monoclinic HfO₂ in P2₁/c, N interstitial neighboring a H interstitial, spin magnetic moments of 1 and 0 μB in charge states -1 and -2, respectively, metastable in charge state -2; r2SCAN (remark: one charge is never the lowest (negative U); the same atoms are lower as another defect; this method missed its lab check); transition level above valence band (-1/-2) 2.16 eV; transition level below conduction band (-1/-2) 2.43 eV
substitutional Al impurity at a lattice site 4.6 Å beneath the (110) surface of Ta; RPBE on rescaled rev-vdW-DF2 geometries (remark: the same calculation in rev-vdW-DF2 missed its lab check on pure metals); substitution energy (Al taken from solid Al, Ta returned to solid Ta) -0.34 eV
reaction PhEt* → cyclo[C(CHCH3)CHCHCHCHCH]* + H* on Mo(321), PhEt: ethylbenzene; r²SCAN+rVV10//rev-vdW-DF2 (remark: not checked against measurements); reaction energy (each species adsorbed separately) -1.07 eV
tetragonal (P42/nmc) ZrO2 with Ga on 6.25% of the cation sites and V on 6.25% of the cation sites, stress-free, one quasi-random Zr28Ga2V2O64 cell; HSE06 (remark: not checked against measurements; the tetragonal cell is distorted, and is tetragonal only on average); mean optical permittivity 4.69
TiN(100) (clean surface), MoCl5 adsorbed on a full inhibitor layer of bis(dimethylamino)dimethylsilane (bound by SiMe2(NMe2)2 → SiC4H12N* + C2H6N*; 1.1 per nm²), 1.78 nm² surface unit cell, gas-phase pressure of 10 Pa; transition-state theory on r²SCAN+rVV10 (remark: not checked against measurements; with estimated vibrations); log10 of the equilibrium fractional coverage by the intact molecule, ignoring reactions (400 °C) 0.0
gaseous TiCl4; PBE0-D3(BJ); Ti-Cl distance (centre to ligand) 2.163 Å; intrinsic atomic orbital charge on the central Ti 1.18 e; Bader charge on the central Ti 2.06 e
thermal ALD of Rh on Rh(111) from RhCl3, then O2, then CH3OH, doses: 10 Pa for 2 s then 100 Pa for 10 s then 100 Pa for 10 s, with 5 s purges; a mean-field microkinetic model on r²SCAN+rVV10//rev-vdW-DF2 (worse than guessing on published processes) (remark: this model missed its lab check; the slab's lower magnetic state isn't used; no growth of Rh, with solid RhO2 favoured; that may be false, as this functional puts deposition too far uphill); net Rh growth per cycle (200 °C) 0.00 atoms/nm²; net Rh growth per cycle (300 °C) 0.00 atoms/nm²
cyclic CCHCHCHCH adsorbed on the Ni(111) surface; rev-vdW-DF2 (remark: this method missed its lab check); formation energy (against CH4(g) and H2(g)) 5.38 eV
4H-SiC, Cu atom occupying a Si lattice site, 4H polytype, charge +1, spin 1, on the hexagonal site of Si, about C1 symmetry, nucleus: Si with 4 C at 1.88 to 1.89 Å, 1.88 Å from the atom with the most spin; PBEsol on HSE06 geometries (remark: the isotropic part lacks core polarization); isotropic ²⁹Si hyperfine coupling a 6.45 MHz; axial ²⁹Si hyperfine coupling b (A∥ = a + 2b) -0.29 MHz
reaction Ru(C2H5)Cp(CO)2(g) + 7/2 N2H4(g) → Ru(s) + 7 HCN(g) + 2 CO(g) + 17/2 H2(g); ωB97M(2) with measured sublimation enthalpies (remark: the same calculation in ωB97M-V missed its lab check); reaction enthalpy at 298 K 6.74 eV
aqueous species Ni(OH)₂(H₂O)₄⁺, octahedral, S = 1/2; B3LYP-D4/C-PCM with no outer waters; highest harmonic wavenumber 3821 cm-1
zinc blende Ga0.75Sc0.25N with Al on 16.7% of the cation sites, stress-free, one quasi-random Ga28Sc12Al8N48 cell; HSE06 on r²SCAN+rVV10 geometries (remark: not checked against measurements); energy relative to the wurtzite phase 59.7 meV per formula unit